DFT results

Within r2SCAN, Fe2CoAl2Ga2 in Fmmm (-4.5% biaxial strain in the (001) plane) is found to have an a-axis lattice constant of 5.432 Å, a lattice parameter b of 7.557 Å, a c-axis lattice parameter of 8.162 Å, a volumetric mass density of 7.217 g/cm^3, a mean distance to the closest neighbouring atom of 2.327 Å and a minimum first-shell distance around Fe of 2.327 Å.
Within HSE06, MgCd2Zn2O5 in Cm is found to have an a-axis lattice constant of 5.864 Å, a lattice parameter b of 16.85 Å, a c-axis lattice parameter of 3.351 Å, a volumetric mass density of 5.621 g/cm^3 and a mean distance to the closest neighbouring atom of 2.022 Å.